Simulation summary

At the HSE06 hybrid DFT level, Pb substituting for Al in SrScPd2Al in I-4m2 (1 in 5) shows an electronic density of states near the Fermi level (within about 0.4 eV) of 0.557 states/eV per atom.
At the DFT (PBEsol) level, In substituting for Ge in VCo6Ge in P4/mmm (1 in 4) shows an electronic density of states near the Fermi level (within about 0.4 eV) of 1.299 states/eV per atom, a degree of spin polarisation around E_F of -41.00 %, a net spin magnetization integrated over the cell of 19.34 μ_B and a maximum local spin moment of 1.501 μ_B.
According to DFT-LDA, the ordered Mg0.5Hg0.5Se(010) surface in #8 (10.7 Å film) has an EA of 4.7 eV.
At the r2SCAN meta-GGA level, the point defect Hf_V in VCoO4 in #12 (1 in 6) shows a net spin magnetization integrated over the cell of 1 μ_B and a maximum local spin moment of 0.749 μ_B.
At the HSE06 hybrid DFT level, Co3FeMg2 in #166 shows an electronic density of states near the Fermi level (within about 0.4 eV) of 0.258 states/eV per atom, a degree of spin polarisation around E_F of 2.32 % and a maximum local spin moment of 3.345 μ_B.
According to r2SCAN meta-GGA, the NiGdO3(100) surface in #62 (10.9 Å film) has a magnetic moment per atom of 1.6 Bohr magnetons per atom.
At the HSE06+D3(BJ) level, the neutral point defect V_H in TaSe2H in #160 (28-atom cell) shows a calculated maximum bandgap in the neighbourhood of the Fermi energy of 0.772 eV, a calculated energy gap between occupied and unoccupied states of 0.284 eV, a net spin magnetization integrated over the cell of 1 μ_B and a maximum local spin moment of 0.207 μ_B.
According to r²SCAN+D3(BJ)+SOC, Ir2Ca3Sr2 in #2 has a calculated band-gap energy of 0.0 eV.
At the rVV10 level, the neutral point defect V_W (next to 6 Se) in WTaSSe3 in #156 (36-atom cell, from the pure elements) shows a formation energy of 4.2 eV.
At the r2SCAN meta-GGA level, the neutral point defect V_Ca in Mo2CaO4 in #63 (42-atom cell) shows an average outward relaxation of the first-neighbor shell around the defect of 0.056 Å and a displacement d_max of the most displaced host atom of 0.445 Å.
According to DFT (PBEsol), MoZrN2 in #187 has an electronic density of states near the Fermi level (within about 0.4 eV) of 0.419 states/eV per atom.
According to DFT (PBEsol), Co2FeGe2 in #51 has an average volume per atom of 12 Å3/atom.
According to DFT (PBEsol), the (001) surface of CaCo4In6 in I-42m (4.8 Å film) has an electronic density of states near the Fermi level (within about 0.2 eV) of 1.345 states/eV per atom, a degree of spin polarisation around E_F of -52.71 % and a maximum local spin moment of 1.157 μ_B.
According to MS-B86bl, the Fe4YSi2(100) surface in #136 (7.0 Å film) has an electronic density of states near the Fermi level (within about 0.2 eV) of 0.637 states/eV per atom, a degree of spin polarisation around E_F of -11.97 % and a maximum local spin moment of 2.153 μ_B.
Experimentally, YbB12 (phase not stated) has a work function of 4.2 eV (compact sample, effective value at 1900 K, thermionic emission). At the DFT (PBEsol) level, the YbB12(001) surface in #225 (3.7 Å film) (remark: doubtful) shows a work function Φ of 5.9 eV.
According to HSE06 hybrid DFT, the Al2Au2Y(100) surface in #139 (10.2 Å film) has a work function Φ of 4.3 eV.
According to vdW-DF-cx, Pd3Pt2Fe3 in #115 has an electronic density of states near the Fermi level (within about 0.4 eV) of 0.912 states/eV per atom, a degree of spin polarisation around E_F of -44.47 % and a maximum local spin moment of 2.994 μ_B.
According to r2SCAN meta-GGA, a neutral Mo-on-Nb antisite in TiNbMo2 in Fm-3m (32-atom cell, from the pure elements) has a formation energy of -0.1 eV.
According to PBEsol+D3, the AgNaC2(110) surface in #123 (10.5 Å film) (remark: doubtful: it includes the strain energy of another functional's geometry) has a surface energy σ of 0.4 J/m^2.
At the SCAN level, AlRu4Ge5 in #38 (remark: doubtful: it includes the strain energy of another functional's geometry) shows an enthalpy of mixing ΔH_mix from the I4/mmm end members Ru2Al3 and Ru2Ge3 of -26.20 meV/atom.
At the r2SCAN meta-GGA level, the neutral point defect V_N (site 1 of 4) in ordered Ga0.25Al1.75NP in #8 (48-atom cell) shows an average outward relaxation of the first-neighbor shell around the defect of 0.028 Å and a displacement d_max of the most displaced host atom of 0.452 Å.
According to r²SCAN+rVV10, Al6CoRuFe4 in #65 has a magnetic moment per atom of 0.3 Bohr magnetons per atom.
According to HSE06 hybrid DFT, the In3Zr2Sc(100) surface in #65 (13.2 Å film) has a calculated band-gap energy of 0.0 eV.
According to r²SCAN+D3(BJ), P substituting for Se (6-fold site) in Ca2Al2Se5 in P-3m1 (1 in 20) (remark: doubtful: the moment doesn't fit the electron count, so bands are partly filled on this k-mesh) has a net spin magnetization integrated over the cell of 0.778 μ_B and a maximum local spin moment of 0.227 μ_B.